First-principles data

trigonal tellurium (space group P3121, trigonal), neutral interstitial oxygen (O_i), 27-atom supercell, elemental reference states by DFT (LDA) (remark: doubtful: it includes the strain energy of another functional's geometry) → defect formation enthalpy ΔH_f -1.1 eV